DFT results

| compound | space group | method | result |
|---|---|---|---|
| NbW2MoS8 | No. 25 | r²SCAN+rVV10 | mean Bader effective charge QB of Nb 1.70 e; mean Bader effective charge QB of W 1.47 e; mean Bader effective charge QB of Mo 1.31 e; mean Bader effective charge QB of S -0.74 e |
| K2CuP2O7 | No. 113 | r²SCAN+U | mean Bader effective charge QB of K 0.89 e; mean Bader effective charge QB of Cu 1.30 e; mean Bader effective charge QB of P 3.86 e; mean Bader effective charge QB of O -1.54 e |
| Cs2Se2Cl | C2/m | r²SCAN+rVV10 | mean Bader effective charge QB of Cs 0.83 e; mean Bader effective charge QB of Se -0.40 e; mean Bader effective charge QB of Cl -0.85 e |
| TaNi2Ir | Cmcm | DFT-r2SCAN | mean Bader effective charge QB of Ta 1.56 e; mean Bader effective charge QB of Ni -0.23 e; mean Bader effective charge QB of Ir -1.11 e |